DFT results

the gas-phase dissociation SnHI2 → SnHI + I was studied in ωB97M-V//ωB97X-D3(BJ) (remark: not checked against measurements), where its bond dissociation energy at 0 K equals 1.29 eV. the gas-phase dissociation ZnMe(GeH3) → Zn(GeH3) + CH3 was studied in r²SCAN-D4//ωB97X-D3(BJ) (remark: not checked against measurements), where its bond dissociation energy at 0 K equals 2.79 eV. the gas-phase dissociation SiMeBr → SiBr + CH3 was studied in PBE0-D3(BJ)//ωB97X-D3(BJ) (remark: not checked against measurements), where its bond dissociation energy at 0 K equals 3.00 eV. Within r²SCAN-D4//ωB97X-D3(BJ), the gas-phase dissociation SnMe(OH)3 → Sn(OH)3 + CH3 (remark: not checked against measurements) is found to have a bond dissociation energy at 0 K of 2.60 eV. the gas-phase dissociation Ru(allyl)I(CO)2 → Ru(allyl)I(CO) + CO was studied in PBE0-D3(BJ)//ωB97X-D3(BJ) (remark: not checked against measurements), where its bond dissociation energy at 0 K equals 1.42 eV. Within CCSD(T)//ωB97X-D3(BJ), the gas-phase dissociation AlH(OMe) → Al(OMe) + H (remark: not checked against measurements) is found to have a bond dissociation energy at 0 K of 1.41 eV. Within ωB97M-V//ωB97X-D3(BJ), the loss of SH from Ti(SH)<sub>2</sub> to give Ti(SH) in the gas phase (remark: not checked against measurements) is found to have a bond dissociation energy at 0 K of 3.74 eV. the gas-phase dissociation GaHMe → GaMe + H was studied in PBE0-D3(BJ)//ωB97X-D3(BJ) (remark: not checked against measurements), where its bond dissociation energy at 0 K equals 1.60 eV. cleavage of the NBr–Br bond in gas-phase NBr<sub>2</sub> was studied in PBE0-D3(BJ)//ωB97X-D3(BJ) (remark: not checked against measurements), where its bond dissociation energy at 0 K equals 1.62 eV. cleavage of the Sn(NH<sub>2</sub>)–H bond in gas-phase SnH(NH<sub>2</sub>) was studied in ωB97M-V//ωB97X-D3(BJ) (remark: not checked against measurements), where its bond dissociation energy at 0 K equals 2.70 eV. the gas-phase dissociation Ta(NtBu)(NMe2)3 → Ta(NtBu)(NMe2)2 + NMe2 was studied in r²SCAN-D4//ωB97X-D3(BJ) (remark: not checked against measurements), where its bond dissociation energy at 0 K equals 3.75 eV. Within ωB97M-V//ωB97X-D3(BJ), the gas-phase dissociation Ir(acac)3 → Ir(acac)2 + acac (acac: acetylacetonato) (remark: not checked against measurements) is found to have a bond dissociation energy at 0 K of 3.34 eV. cleavage of the WF<sub>4</sub>(NH<sub>2</sub>)–F bond in gas-phase WF<sub>5</sub>(NH<sub>2</sub>) was studied in B2GP-PLYP-D3(BJ)//ωB97X-D3(BJ) (remark: not checked against measurements), where its bond dissociation energy at 0 K equals 4.42 eV. the gas-phase dissociation GaCl2(SMe) → GaCl2 + SMe was studied in ωB97M-V//ωB97X-D3(BJ) (remark: not checked against measurements), where its bond dissociation energy at 0 K equals 3.24 eV. the gas-phase dissociation SiMe3(SH) → SiMe3 + SH was studied in ωB97M-V//ωB97X-D3(BJ) (remark: not checked against measurements), where its bond dissociation energy at 0 K equals 4.12 eV. Within B2GP-PLYP-D3(BJ)//ωB97X-D3(BJ), the gas-phase dissociation SnMe3(SMe) → SnMe2(SMe) + CH3 (remark: not checked against measurements) is found to have a bond dissociation energy at 0 K of 2.82 eV. Within ωB97M-V//ωB97X-D3(BJ), the gas-phase dissociation IrCp(CO)(SMe2) → IrCp(CO) + Me2S (remark: not checked against measurements; a ground state's spin is unsure) is found to have a bond dissociation energy at 0 K of 2.11 eV. the gas-phase dissociation GeMe3(OSiH3) → GeMe3 + SiH3O was studied in ωB97M-V//ωB97X-D3(BJ) (remark: not checked against measurements), where its bond dissociation energy at 0 K equals 4.79 eV. the loss of OH from MoO<sub>2</sub>(OH) to give MoO<sub>2</sub> in the gas phase was studied in PBE0-D3(BJ)//ωB97X-D3(BJ) (remark: not checked against measurements), where its bond dissociation energy at 0 K equals 4.76 eV. Within PBE0-D3(BJ)//ωB97X-D3(BJ), the gas-phase dissociation Ti(NMe2)(OH)3 → Ti(OH)3 + NMe2 (remark: not checked against measurements) is found to have a bond dissociation energy at 0 K of 2.92 eV. Within r²SCAN-D4//ωB97X-D3(BJ), cleavage of the NbF<sub>3</sub>Cl–Cl bond in gas-phase NbF<sub>3</sub>Cl<sub>2</sub> (remark: not checked against measurements) is found to have a bond dissociation energy at 0 K of 3.71 eV. Within B2GP-PLYP-D3(BJ)//ωB97X-D3(BJ), cleavage of the CCl–N bond in gas-phase ClCN (parent molecule: cyanogen chloride) (remark: not checked against measurements) is found to have a bond dissociation energy at 0 K of 7.91 eV. Within PBE0-D3(BJ)//ωB97X-D3(BJ), the gas-phase dissociation ZrH(NHMe)3 → Zr(NHMe)3 + H (remark: not checked against measurements) is found to have a bond dissociation energy at 0 K of 3.01 eV. Within PBE0-D3(BJ)//ωB97X-D3(BJ), the gas-phase dissociation SnF2(OH) → SnF(OH) + F (remark: not checked against measurements) is found to have a bond dissociation energy at 0 K of 2.68 eV.